DFT results

Within r²SCAN, O incorporated interstitially at a (011) twin boundary (TB) in MnP-type NiSi (solute coverage of 1.51 nm⁻²) is found to have a shortest O-Si distance of 1.65 Å, a shortest O-Ni distance of 1.97 Å, a Bader charge of the O solute of -1.43 e and an expansion normal to the boundary, relative to the clean one of 0.17 Å.